DFT results

| Formula | Space group | Case | Method | Remark | Result |
|---|---|---|---|---|---|
| gaseous PMe2(iPr) | - | name: isopropyldimethylphosphine | binary-encounter-Bethe (BEB) theory on Hartree-Fock orbitals with an ωB97M-V threshold | not checked against measurements | total electron-impact ionization cross section at 70 eV 17.6 Å²; total electron-impact ionization cross section at 100 eV 17.0 Å²; total electron-impact ionization cross section at 200 eV 13.2 Å²; total electron-impact ionization cross section at 500 eV 7.60 Å²; total electron-impact ionization cross section at 1000 eV 4.57 Å² |
| Al7InN8 | Cm | Zr atom occupying an Al lattice site, ordered alloy, Wyckoff position 4b coordinated by 4 N atoms at 1.90 Å on average, using elemental reservoirs | rev-vdW-DF2 with HSE06 band edges | not checked against measurements | formation energy with Fermi level in mid gap 0.41 eV; most stable charge with Fermi level in mid gap 1 e |
| wurtzite aluminium nitride | P6_3mc | complex formed by a N monovacancy and an O atom occupying a N lattice site, -1 charge state, S = 1/2, symmetry close to Cs | HSE06 | - | net spin on all the Al atoms 0.72 electrons; net spin on all the N atoms 0.27 electrons; net spin on all the O atoms 0.01 electrons |
| aluminium (Al) | Fm-3m | substitutional P impurity | LAK + defect scattering theory | - | residual resistivity in the dilute limit 2.58 μΩ cm per at.% |
| interstitial O in amorphous In-Zn oxide (In:Zn = 2:1) | - | at a site where it rests at charge 0 as a peroxide ion, with O bonded to In at 2.07 Å, In at 2.37 Å, and O bonded to Zn at 2.02 Å, In at 2.26 Å, In at 2.28 Å | r2SCAN | a learned potential made the glass; not checked against measurements, and a related check on crystals missed; a single hole may be bound too weakly; one site in one model; includes a lasting rearrangement of the glass | effective correlation energy U 0.29 eV |
| loss of F⁺ from gas-phase WF2Cl⁺ leaving neutral WFCl | - | - | ωB97M-V//ωB97X-D3(BJ) | not checked against measurements; a ground state's spin is unsure | dissociation energy at 0 K 14.38 eV |
| moly disilicide (MoSi2) | I4/mmm | Mn atom occupying a Si lattice site | RPBE | not checked against measurements | formation energy relative to that of Mn's most stable site (extreme Mo-rich limit, where a native defect costs no energy) 0.00 eV; formation energy relative to that of Mn's most stable site (extreme Si-rich limit, where a native defect costs no energy) 5.22 eV; formation energy relative to that of Mn's most stable site (chemical potentials midway between their two extremes) 1.21 eV |
| low-density a-InGaZnO4 (ρ = 5.53 g/cm³) | - | Ga atom (bonded to 4 O; 3.60 Å from the defect) at an O vacancy (charge +2; the missing O was bonded to 2 In and 2 Zn; nearest metals In at 2.0 Å, Zn at 2.5 Å, In at 2.6 Å, Zn at 3.1 Å and Zn at 3.3 Å) | r2SCAN | not checked against measurements; a learned potential made the glass; includes a lasting rearrangement of the glass; without the cell's charged background, about 0.2 eV higher per unit of positive charge; with the core hole its sign may differ | initial-state Ga 1s binding-energy shift (relative to its element's mean in the defect-free film) 0.14 eV; initial-state Ga 1s binding-energy shift (relative to the same atom without the defect) 0.34 eV |
| alpha-platinum dibismuthide | - | relaxed using the r2SCAN functional, a the shortest axis and c the longest | HSE06 + Boltzmann transport with a constant mean free path | not checked against measurements; without dispersion, so weakly bound layers or chains may lie too far apart | transverse orbital magnetoresistance Δρ/ρ (averaged over three axes, with field times mean free path at 100 T nm) 4.6 %; transverse orbital magnetoresistance Δρ/ρ (averaged over three axes, with field times mean free path at 1000 T nm) 120 %; longitudinal orbital magnetoresistance Δρ/ρ (averaged over three axes, with field times mean free path at 100 T nm) 1.8 %; longitudinal orbital magnetoresistance Δρ/ρ (averaged over three axes, with field times mean free path at 1000 T nm) 24 % |
| an isolated pair of neutral Ne and Ir atoms | - | lowest electronic state found, head-on collision, by centre-of-mass energy | scalar-relativistic MP2 | not checked against measurements; lacks spin-orbit coupling, which matters here; less sure, as one determinant describes the pair poorly | distance of closest approach (at 1 eV) 2.085 Å; distance of closest approach (at 100 eV) 0.962 Å |
| tetragonal (P42/nmc) Hf0.5Zr0.5O2 co-doped with Al on 6.25% and Y on 6.25% of the cation sites, with compensating vacancies on 3.12% of the O sites | - | cell and ions relaxed to zero stress, single Hf14Zr14Al2Y2O62 SQS cell | r2SCAN+rVV10 | the tetragonal cell is distorted, and is tetragonal only on average | effective coordination number of Al 4.2; mean bond length of Al 1.827 Å; effective coordination number of Hf 6.7; mean bond length of Hf 2.133 Å; effective coordination number of Zr 6.5; mean bond length of Zr 2.142 Å |
| Ga dangling bond (backed by three As) with added H near the interface of HfO2 on GaAs(110) | - | interface 1 (upper (110) face of GaAs under HfO2), 0.9 Å into GaAs | r2SCAN | one site in one model; a lower structure may be missing; not checked against measurements | binding energy (positive if bound) relative to a free H atom (charge 0 before and after) 3.15 eV; binding energy (positive if bound) relative to a free H atom (Fermi level at the VBM of GaAs) 2.43 eV; binding energy (positive if bound) relative to a free H atom (Fermi level at mid-gap of GaAs) 2.86 eV; binding energy (positive if bound) relative to a free H atom (Fermi level at the CBM of GaAs) 3.14 eV |